Cu diffusion along the fcc Rh Σ3[1-10](112) STGB; r2SCAN meta-GGA (remark: this method missed its lab check); energy of substitutional Cu relative to the lowest-energy Cu configuration there 0.00 eV; E(Cu_Rh + V_Rh pair) − E(most stable Cu state there) 1.52 eV; Cu interstitial(cy) energy relative to the Cu ground-state configuration there 1.76 eV